Simulation summary

Within r²SCAN+D3(BJ), an isolated sheet of ordered In$_{0.875}$Ga$_{0.125}$Se (R3m) (1 layer) (remark: doubtful) is found to have an ionization potential (IP) of 6.24 eV.
Within HSE06, a $\mathrm{Ir_{Pt}}$ center in LaPtAl (Pnma) (1 in 8) is found to have a DOS near E$_{F}$ (about ±0.4 eV) of 0.344 states/eV per atom.
Within PET-MAD-S 1.6 (machine-learned potential), a neutral Zn vacancy in RuZnSn4 (I4/mcm) (24-atom cell, from the pure elements) is found to have a formation energy E$_{f}$ of -0.09 eV.
Co$_{5}$NiAg$_{2}$ (Cm) was studied in HSE06 (remark: doubtful: the cells may be in different spin or electronic states, so their differences needn't come from the stated change), where its DOS near E$_{F}$ (about ±0.4 eV) equals 0.321 states/eV per atom, its spin polarization around the Fermi energy equals -37.46 % and its largest on-site spin moment equals 2.132 μB.